Computed values

We ran WC on Hf at the Mo position (HfMo) in RhMo$_{2}$Ti$_{2}$ (I4/mmm) (1 of 10 replaced) (remark: doubtful: it includes the strain energy of another functional's geometry) and found that its substitution energy E$_{sub}$ is 0.6 eV. We ran TASK on the (001) surface of HgCd2 (I4/mmm) (13.0 Å film) and found that its E$_{vac}$ − E$_{F}$ is 3.6 eV.